Computed values

With PBEsol at r²SCAN's lattice, we obtain for a B–vacancy defect pair ($\mathrm{B_{Si}}$–$\mathrm{V_{N}}$) in Si$_2$N$_2$O in Cmc2$_1$ (C1 geometry, q = 0) a B–O bond length at the defect of 1.385 angstrom.